Calculated properties

| Compound | System | Functional | Remark | Result |
|---|---|---|---|---|
| bare Au(111) substrate | ordered monolayer of C6H6O (R-OH → RO* + ½ H2, R = phenyl), 3.43 molecules/nm², 1 per cell | optB88-vdW on rev-vdW-DF2 geometries | this kind of calculation missed its lab check; such changes were mostly too negative; noisy by about 0.05 eV; without the herringbone reconstruction | WF shift vs. uncoated substrate -0.47 eV |
| pristine ZrN(100) | ordered monolayer of the thiol C10H5F17S (R-SH → RS* + ½ H2, R = 1H,1H,2H,2H-perfluorodecyl), 3.18 molecules/nm², 2 per cell | BEEF-vdW on rev-vdW-DF2 geometries | this kind of calculation missed its lab check; such changes were mostly too negative | WF shift vs. uncoated substrate 2.16 eV |
| bare Ta(110) | ordered monolayer of the amine C10H6F17N (R-NH2 → RNH2*, R = 1H,1H,2H,2H-perfluorodecyl), 3.26 molecules per nm², 1 per cell | BEEF-vdW on rev-vdW-DF2 geometries | this kind of calculation missed its lab check; such changes were mostly too negative | WF shift vs. uncoated substrate -1.19 eV |
| clean β-Ga2O3(010) | ordered monolayer of the amine C4H11N (R-NH2 → RNH2*, R = butyl), 2.91 molecules/nm², 2 per cell | optB88-vdW on rev-vdW-DF2 geometries | this kind of calculation missed its lab check; such changes were mostly too negative; includes a rearrangement of the surface | work function shift relative to the uncoated surface, from the vacuum potential step in the absence of band bending -1.74 eV |
| uncovered (10-10) surface of hexagonal wurtzite-type ZnO | ordered monolayer of the sulfonic acid C4H10O3S (R-SO3H → RSO3* + H*, R = butyl, H* on a surface anion), 3.98 molecules/nm², 2 per cell | rev-vdW-DF2 | this kind of calculation missed its lab check; such changes were mostly too negative | work function shift relative to the uncoated surface, from the vacuum potential step in the absence of band bending -0.64 eV |
| clean rutile TiO2 (110) surface | ordered monolayer of the amine C18H39N (R-NH2 → RNH2*, R = octadecyl), 2.61 molecules/nm², 1 per cell | BEEF-vdW on rev-vdW-DF2 geometries | this kind of calculation missed its lab check; sensitive to the slab's thickness; such changes were mostly too negative | work function shift relative to the uncoated surface, from the vacuum potential step in the absence of band bending -1.82 eV |
| 4H-SiC(0001) with one OH on every top-layer Si atom | ordered monolayer of the silanetriol C6H7F9O3Si (O-H* + R-Si(OH)3 → O-Si(OH)2R* + H2O, R = 1H,1H,2H,2H-perfluorohexyl), 3.05 molecules/nm², 1 per cell | BEEF-vdW on rev-vdW-DF2 geometries | this kind of calculation missed its lab check; on the hexagonally stacked one of this polytype's two terraces; such changes were mostly too negative; the silanes aren't cross-linked; the uncoated slab has two close forms, which differ in work function | work function shift relative to the uncoated surface, from the vacuum potential step in the absence of band bending 0.35 eV |
| bare Ti(0001) substrate | ordered monolayer of the thiol C12H26S (R-SH → RS* + ½ H2, R = dodecyl), 5.39 molecules/nm², 2 per cell | BEEF-vdW on rev-vdW-DF2 geometries | this kind of calculation missed its lab check; r2SCAN+rVV10's magnetism here may be an artefact; such changes were mostly too negative; without spin, though the layer may be magnetic | WF shift vs. uncoated substrate -2.02 eV |
| bare Rh(111) substrate | ordered monolayer of the thiol C11H24S (R-SH → RS* + ½ H2, R = undecyl), 5.36 molecules/nm², 1 per cell | BEEF-vdW on rev-vdW-DF2 geometries | this kind of calculation missed its lab check; such changes were mostly too negative | WF shift vs. uncoated substrate -1.81 eV |
| bare Al(111) substrate | ordered monolayer of the phosphonic acid C10H6F17O3P (R-PO(OH)2 → RPO3H* + ½ H2, R = 1H,1H,2H,2H-perfluorodecyl), 2.42 molecules/nm², 1 per cell | r2SCAN+rVV10 on rev-vdW-DF2 geometries | this kind of calculation missed its lab check; such changes were mostly too negative; a thicker slab binds a little more weakly | WF shift vs. uncoated substrate -0.13 eV |
| clean rutile SnO2 (110) surface | ordered monolayer of the thiol C12H23F3S (R-SH → RS* + H*, R = 12,12,12-trifluorododecyl, H* on a surface anion), 2.33 molecules/nm², 1 per cell | BEEF-vdW on rev-vdW-DF2 geometries | this kind of calculation missed its lab check; sensitive to the slab's thickness; such changes were mostly too negative | work function shift relative to the uncoated surface, from the vacuum potential step in the absence of band bending -0.81 eV |
| bare Pt(111) substrate | ordered monolayer of the alkyne C12H5F17 (R-C≡CH → RCC* + ½ H2, R = 1H,1H,2H,2H-perfluorodecyl), 2.5 molecules/nm², 1 per cell | rev-vdW-DF2 | this kind of calculation missed its lab check; such changes were mostly too negative | WF shift vs. uncoated substrate -0.68 eV |
| bare Cu(110) substrate | ordered monolayer of the thiol C8H18S (R-SH → RS* + ½ H2, R = octyl), 4.46 molecules/nm², 2 per cell | BEEF-vdW on rev-vdW-DF2 geometries | this kind of calculation missed its lab check; without the metal adatoms that real thiolates bind; such changes were mostly too negative; a thicker slab binds a little more weakly | WF shift vs. uncoated substrate -0.49 eV |
| bare Ru(0001) substrate | ordered monolayer of the carboxylic acid C8H8O2 (R-COOH → RCOO* + ½ H2, R = benzyl), 3.17 molecules/nm², 1 per cell | rev-vdW-DF2 | this kind of calculation missed its lab check; such changes were mostly too negative | WF shift vs. uncoated substrate -1.31 eV |
| pristine AlN(10-10) | ordered monolayer of the phosphonic acid C6H2F5O3P (R-PO(OH)2 → RPO3H* + H*, R = pentafluorophenyl, H* on a surface anion), 4.32 molecules/nm², 2 per cell | optB88-vdW on rev-vdW-DF2 geometries | this kind of calculation missed its lab check; such changes were mostly too negative; protons moved, so the layer isn't quite the equation's product; the molecules pull a cation off the surface, and may etch it | work function shift relative to the uncoated surface, from the vacuum potential step in the absence of band bending 0.84 eV |
| bare rutile GeO2(110) | ordered monolayer of the thiol C18H38S (R-SH → RS* + H*, R = octadecyl, H* on a surface anion), 4.2 molecules per nm², 3 per cell | rev-vdW-DF2 | this kind of calculation missed its lab check; sensitive to the slab's thickness; such changes were mostly too negative; not every molecule is bonded to the surface; protons moved, so the layer isn't quite the equation's product | work function shift relative to the uncoated surface, from the vacuum potential step in the absence of band bending -1.53 eV |
| pristine GaN(10-10) | ordered monolayer of the sulfonic acid C10H5F17O3S (R-SO3H → RSO3* + H*, R = 1H,1H,2H,2H-perfluorodecyl, H* on a surface anion), 2.03 molecules/nm², 1 per cell | r2SCAN+rVV10 on rev-vdW-DF2 geometries | this kind of calculation missed its lab check; such changes were mostly too negative | work function shift relative to the uncoated surface, from the vacuum potential step in the absence of band bending 0.51 eV |
| bare Mo(110) substrate | ordered monolayer of the alcohol C8H18O (R-OH → RO* + ½ H2, R = octyl), 4.77 molecules/nm², 1 per cell | r2SCAN+rVV10 on rev-vdW-DF2 geometries | this kind of calculation missed its lab check; such changes were mostly too negative | WF shift vs. uncoated substrate -2.19 eV |
| bare RuAl(110) | ordered monolayer of the carboxylic acid C7H5F9O2 (R-COOH → RCOO* + ½ H2, R = 1H,1H,2H,2H-perfluorohexyl), 3.19 molecules per nm², 2 per cell | rev-vdW-DF2 | this kind of calculation missed its lab check; r2SCAN+rVV10's magnetism here may be an artefact; such changes were mostly too negative | WF shift vs. uncoated substrate 0.82 eV |
| bare Ir(111) substrate | ordered monolayer of the sulfonic acid C6H6O3S (R-SO3H → RSO3* + ½ H2, R = phenyl), 3.93 molecules/nm², 2 per cell | optB88-vdW on rev-vdW-DF2 geometries | this kind of calculation missed its lab check; such changes were mostly too negative; noisy by about 0.05 eV | WF shift vs. uncoated substrate -3.15 eV |
| clean h-La2O3(0001) surface | ordered monolayer of the amine C6H7N (R-NH2 → RNH2*, R = phenyl), 2.99 molecules/nm², 2 per cell | r2SCAN+rVV10 on rev-vdW-DF2 geometries | this kind of calculation missed its lab check; such changes were mostly too negative | work function shift relative to the uncoated surface, from the vacuum potential step in the absence of band bending -0.46 eV |
| bare Re(0001) | ordered monolayer of the carboxylic acid C19H38O2 (R-COOH → RCOO* + ½ H2, R = octadecyl), 3.81 molecules per nm², 1 per cell | rev-vdW-DF2 | this kind of calculation missed its lab check; such changes were mostly too negative | WF shift vs. uncoated substrate -1.72 eV |
| bare W(110) substrate | ordered monolayer of the carboxylic acid C13H23F3O2 (R-COOH → RCOO* + ½ H2, R = 12,12,12-trifluorododecyl), 4.04 molecules/nm², 2 per cell | rev-vdW-DF2 | this kind of calculation missed its lab check; such changes were mostly too negative; a carboxylate has bent over, and binds through its carbon too | WF shift vs. uncoated substrate -0.51 eV |